First-principles data

We ran GGA-PBE on Sn substituting for Cd in CdZn2O3 in P3m1 (1 in 4) and found that its ΔE_sub is -0.48 eV.
When sulfur substituting for nitrogen (next to 3 Al and 1 Sc) in yttrium scandium aluminum nitride (YScAl4N6) in Cm (1-in-18 replacement) is calculated with r²SCAN, the ΔE_sub is 2.66 eV.
We ran PET-OMat-S (machine-learned potential) on tin substituting for antimony in Na2Mn2AsSb in P4mm (1-in-4 replacement) (remark: not the ground state) and found that its ΔE_sub is 0.50 eV.
We ran MACE-MPA-0 (machine-learned potential) on silver substituting for palladium in platinum palladium silicide (Pt3PdSi4) in Pm (1-in-4 replacement) and found that its ΔE_sub is 2.12 eV.
We ran PET-OMat-S (machine-learned potential) on Fe substituting for Rh (4-fold site) in MgRh6As4 in P-6m2 (1 in 18) and found that its ΔE_sub is 0.86 eV.
When C substituting for N (site 3 of 8) in Ge3Si3N8 in Pm (1 in 16) is calculated with LDA, the ΔE_sub is 3.63 eV.
We ran AM05 on chlorine substituting for carbon (next to 6 Zr) in zirconium titanium carbide (Zr3TiC4) in Pm-3m (1-in-16 replacement) (remark: doubtful: it includes the strain energy of another functional's geometry) and found that its ΔE_sub is 0.48 eV.
When arsenic substituting for tellurium (next to 1 Hg and 3 Zn) in mercury zinc telluride (HgZnTe2) in P3m1 (1-in-18 replacement) is calculated with SevenNet-0 (machine-learned potential), the ΔE_sub is 0.71 eV.
We ran PET-OMat-S (machine-learned potential) on scandium substituting for tantalum (8-fold site) in gamma-Ta5Si3 (1-in-20 replacement) and found that its ΔE_sub is 0.05 eV.
We ran PET-OMat-S+D3(BJ) (machine-learned potential) on Nb substituting for Ti in ZrTiO4 in I-4m2 (under -1% of biaxial strain in the (001) plane, 1 in 5) and found that its ΔE_sub is 1.72 eV.
When chromium substituting for tungsten in tungsten vanadium sulfide (WVS4) in P-6m2 (1-in-4 replacement) is calculated with PET-OMat-S (machine-learned potential) (remark: doubtful: it includes the strain energy of another functional's geometry), the ΔE_sub is 0.55 eV.
When antimony substituting for tin (8-fold site) in shandite-type Ni3Sn2S2 in R-3m (1-in-8 replacement) is calculated with PET-OMat-S (machine-learned potential), the ΔE_sub is 0.50 eV.
When substitutional titanium in bcc Fe in Im-3m (1-in-32 replacement) is calculated with GGA-PBEsol (remark: doubtful), the ΔE_sub is -0.82 eV.
When tin substituting for antimony in hexagonal Rb3Sb in P6_3/mmc (1-in-6 replacement) is calculated with PET-OMat-S (machine-learned potential), the ΔE_sub is 1.43 eV.
We ran rVV10 on silicon substituting for antimony in trigonal Ge2Sb2Te5 (1-in-8 replacement) (remark: doubtful) and found that its ΔE_sub is 0.64 eV.
When zirconium substituting for hafnium in hafnium titanium nitride (HfTi2N3) in P-3m1 (1-in-4 replacement) is calculated with PET-MAD-S 1.6 (machine-learned potential), the ΔE_sub is 0.08 eV.